crystal & space group & system & method & remark & net magnetization [μB/atom] \\
\hline
PdV2 & P4/nmm & (100) slab, thickness t = 7.4 Å & r²SCAN+D3(BJ) & doubtful & 0.51 \\
orthorhombic barium vanadium sulfide & - & - & PBEsol & - & 0.10 \\
NiPd & C2/m & - & r2SCAN & - & 0.57 \\
K2CuO2 & - & (110) film, about 11 Å thick (on the ordered crystal's own axes), with Ni for the outermost Cu & HSE06 & - & 0.30 \\
ruthenium(III) iodide (RuI3) & P-31m & two-dimensional structure, 2 monolayers & LDA & - & 0.00 \\
Ti2Co3Ga & P-3m1 & (10-10) surface, 10.6 Å film & WC & - & 0.19 \\
BaIrSbO6 & P312 & - & PBEsol & - & 0.22 \\
BaFeTeO6 & P312 & - & HLE16 & - & 0.44 \\
BiMnS2Br & C2/m & (100) slab, thickness t = 18.7 Å & HISS & not the ground state & 1.00 \\
nickel metavanadate (NiV2O6) & Amm2 & - & HSE06 & - & 0.22 \\
NiCo4Ru5 & P4/m & - & TM & doubtful & 0.44 \\
NiMnSe3 & R-3 & (0001) slab, thickness t = 10.5 Å & PBEsol & - & 0.51 \\